Calculated properties

crystal	symmetry	theory	computed band gap [eV]
SnGe3Se4	Pm-3m	optB88-vdW	0.00